Computed values

Compound & Symmetry & System & Theory & Remark & Isotropic ³¹P hyperfine coupling a [MHz] & Axial ³¹P hyperfine coupling b (A∥ = a + 2b) [MHz] \\
\hline
zinc-blende GaP & F-43m & Au on Ga's site, charge +1, spin 3/2, about Td symmetry, nucleus: P with 4 Ga at 2.36 Å, 9.74 Å from the atom with the most spin, mean of 12 alike & PBEsol on HSE06 geometries & the ground state is unsure; a mean over unlike nuclei or directions; not a gapped ground state in this method; the isotropic part lacks core polarization; in a test radical the isotropic part was over 25% off the all-electron value & 3.44 & 1.15 \\
zinc-blende InP & - & complex of P-site O and P-site O, charge +1, spin 1/2, about Cs symmetry, nucleus: P with 4 In at 2.55 to 2.62 Å, 2.62 Å from the atom with the most spin, mean of 2 alike & PBEsol on HSE06 geometries & this charge is never the stable one; the isotropic part lacks core polarization; in a test radical the isotropic part was over 25% off the all-electron value & 127 & 33.5 \\